DFT results

[r²SCAN+rVV10] EtSH adsorbed on α-cristobalite SiO2(101) with 4.9 Si-CH3 per nm², molecular adsorbate, areal density 0.61 nm⁻²: d_min(H_ads···O_surf), nonbonded = 2.38 angstrom
[r²SCAN+rVV10] (benzene)(1,3-cyclohexadiene)ruthenium adsorbed on 4H-SiC(0001), with one OH on each top Si atom, coverage 1.02 per nm², intact (remark: an idealized termination): d_min(H_ads···O_surf), nonbonded = 2.43 angstrom, largest change in d(Ru–C) from the free to the adsorbed molecule = -0.027 angstrom, maximum change in C–C bond length upon adsorption = -0.012 angstrom